At the r2SCAN level, GaIrTh (space group P-62m, hexagonal) shows an absorption of a small sphere in water (400 to 700 nm) of 13 μm²/μm³ and an absorption of a small sphere in water (700 to 1350 nm) of 5.3 μm²/μm³.
According to r2SCAN with spin–orbit coupling, Y5Lu3O12 (space group P1, triclinic) has a valence spin splitting of 42 meV, a valence spin splitting coefficient α of 0.19 eV Å and a conduction spin splitting of 0.00 meV.
At the r2SCAN level, Pt4NiFe3 (space group Pmma, orthorhombic) shows a states at Fermi level with spin-orbit coupling of 0.51 per eV per atom and a cohesive energy with spin-orbit coupling of 5.16 eV/atom.
According to r2SCAN+rVV10, Na2Ge2Se5 (space group Pna21, orthorhombic) has an energy above hull of 0.0 meV/atom, a cohesive energy of 3.36 eV/atom and a density of 4.11 g/cm³. Experiment gives Na2Ge2Se5 (orthorhombic, first modification) a density of 4.071 g/cm³ (X-ray density).
At the r2SCAN level, Ni2Y5Ge (space group I4/mcm, tetragonal) shows an interband ε2 (3 eV) of 11 and an interband ε2 (5 eV) of 6.2.
At the r2SCAN level, Zn3Pd2Ba3 (space group Cmcm, orthorhombic) shows a calculated band gap of 0.00 eV.
At the r2SCAN+rVV10 level, BiPtBaAs (space group Cmcm, orthorhombic) shows an electrons per atom (filled shells, Ba 5p) of 6.0, a band centre from the Fermi level (filled shells, Ba 5p) of -13.69 eV, an electrons per atom (filled shells, Pt 5d) of 9.1, a band centre from the Fermi level (filled shells, Pt 5d) of -3.36 eV, an electrons per atom (filled shells, Bi 6s) of 1.8 and a band centre from the Fermi level (filled shells, Bi 6s) of -11.18 eV.
At the r2SCAN level, Zn3Ag2Pt (space group Cmmm, orthorhombic) shows a permittivity at 633 nm (ε1) of -16 and a permittivity at 633 nm (ε2) of 4.3.
According to r2SCAN, Pb2UO11Te3 (space group P21/c, monoclinic) has a distance to the next valence band of 0.00 eV.
According to r2SCAN, Ru5VY2Si2 (space group P4/mbm, tetragonal) has a states at the Fermi level of 0.32 per eV per atom.
According to HSE06, ZnCuAg2F6 (space group P21/c, monoclinic) has a calculated least direct gap of 3.69 eV.
According to r2SCAN, TcNa5O4F2 (space group Amm2, orthorhombic) has a nearest neighbours (Tc–O) of 1.83 Å and a nearest neighbours (Na–F) of 2.19 Å.
According to r2SCAN, HfLuF7 (space group P21, monoclinic) has an electrons per atom (filled shells, F 2p) of 5.6 and a band centre from the valence band top (filled shells, F 2p) of -2.14 eV.
According to r2SCAN+rVV10, MnIn2Se3S (space group P1) has a largest spin moment within a sphere of 4.19 μB.
At the r2SCAN level, In3AuAgPtY3 (space group P-6, hexagonal) shows a permittivity at 633 nm (ε1) of -1.6 and a permittivity at 633 nm (ε2) of 23.
At the r2SCAN level, SnCu4P10 (space group R3m, rhombohedral) shows an electrons per atom (filled shells, P 3p) of 3.6 and a band centre from the valence band top (filled shells, P 3p) of -4.38 eV.